Computed values

formula & symmetry & theory & result \\
\hline
Ca2Cu4AuAs3 & P-4m2 & r²SCAN & minimum Cu–As interatomic distance 2.32 Å; minimum Cu–Au interatomic distance 2.53 Å; minimum Ca–As interatomic distance 3.13 Å \\
Zr8Ag & I4/mmm, tetragonal & r²SCAN & average volume per atom 22 Å^3/atom \\